First-principles data

With DFT (r2SCAN), we obtain for Ni3In [Pm-3m] a spin polarization P of the electric current (P < 0 for minority spin) of 10 %, a minimum plasma frequency over all directions of 4.52 eV, a maximum plasma frequency over all directions of 4.52 eV, a resistivity–mean free path product of 11.4 10⁻¹⁶ Ω m², a resistivity–mean free path product along the most favorable axis of 11.4 10⁻¹⁶ Ω m² and a product of bulk resistivity and mean free path along the least favourable axis of 11.4 10⁻¹⁶ Ω m².

Calculations on Ti6Co7Al16 [Fm-3m] with DFT (r2SCAN) yield a spin polarization P of the electric current (P < 0 for minority spin) of -10 %, a minimum plasma frequency over all directions of 1.69 eV, a maximum plasma frequency over all directions of 1.69 eV, a resistivity–mean free path product of 30.0 10⁻¹⁶ Ω m², a resistivity–mean free path product along the most favorable axis of 30.0 10⁻¹⁶ Ω m² and a product of bulk resistivity and mean free path along the least favourable axis of 30.0 10⁻¹⁶ Ω m².

With DFT (r2SCAN), we obtain for Np2Ni3Si [P63/mmc] a spin polarization P of the electric current (P < 0 for minority spin) of 0.00 %, a minimum plasma frequency over all directions of 1.80 eV, a maximum plasma frequency over all directions of 2.47 eV, a resistivity–mean free path product of 19.8 10⁻¹⁶ Ω m², a resistivity–mean free path product along the most favorable axis of 14.7 10⁻¹⁶ Ω m² and a product of bulk resistivity and mean free path along the least favourable axis of 24.0 10⁻¹⁶ Ω m².